{"compound": "CuTi2Sb3", "space_group": "P-4m2", "system": "on the lattice of CuTa2Sb3", "method": "DFT (r2SCAN)", "density of states within about 0.2 eV of the Fermi level [states/eV per atom]": 0.737, "shear modulus (Hill average) [GPa]": 56.71, "Young's modulus (Hill average) [GPa]": 143.5, "elastic constant C11 [GPa]": 171.1, "elastic constant C12 [GPa]": 85.88, "elastic constant C13 [GPa]": 59.55}
{"compound": "P", "space_group": "Im-3m", "method": "PBEsol+D3(BJ)", "density of states within about 0.2 eV of the Fermi level [states/eV per atom]": 0.462, "mean Fermi velocity [10⁵ m/s]": 16.16}